Simulation summary

Calculations on an In atom (neighbours O at 2.10, 2.17, 2.19, 2.21, 2.25 and 2.34 Å; nearest metal Ga at 2.97 Å; 4.35 Å from the defect) at an O vacancy (charge +1; the missing O was bonded to 1 Ga and 2 Zn; nearest metals Ga at 1.7 Å, Zn at 2.1 Å, Zn at 2.4 Å, Ga at 3.2 Å and Ga at 3.4 Å) in a-InGaZnO4 with r2SCAN (remark: not checked against measurements; a learned potential made the glass; it may ionize in a larger cell; this method's Ga and In couplings were 30 to 70% too small in two measured radicals; the isotropic part lacks core polarization; this form is never the stable one in HSE06) yield a ¹¹⁵In Fermi contact hyperfine coupling of 67.8 MHz, a ¹¹⁵In HFCC (smallest-magnitude principal component) of 67.1 MHz, a ¹¹⁵In hyperfine interaction along the principal axis of second-strongest coupling of 67.3 MHz and an A_max(¹¹⁵In) (hyperfine principal value of largest magnitude) of 68.8 MHz.